DFT results

| crystal | space group | case | method | remark | result |
|---|---|---|---|---|---|
| ordered Hf0.5Zr0.5S2 | P2/m, #10 | two-dimensional structure, 1 monolayer | GLLB-SC | doubtful | electron effective mass 0.44 m_e |
| Mo2CoS4 | C2/m | (100) surface, 16.6 Å film | PBEsol | - | density of states within about 0.2 eV of the Fermi level 0.566 states/eV per atom |
| HfSi3O8 | C2 | - | MACE-MPA-0 (machine-learned potential) | - | volume 17.1 Å³/atom |
| Janus SSeSn | P3m1, #156 | two-dimensional structure, 4 monolayers | HSE06@PBE | doubtful | electron affinity 5.77 eV |
| C15 Cr2Nb | - | Cr-site W, 1-in-16 replacement | r²SCAN+rVV10 | doubtful | density of states within about 0.4 eV of the Fermi level 0.916 states/eV per atom |
| Ga2InN6Sc3 | P2/m, #10 | - | PBEsol | - | electron effective mass 0.33 m_e |
| ordered SrIn0.5Al3.5 | C222, #21 | - | r2SCAN | - | computed gap between filled and empty levels 0.000 eV |
| (11-20) ordered Mg0.25Zn0.75O surface | P3m1, #156 | 6.6 Å thick layer | HSE06@PBE | - | ionization potential 7.39 eV |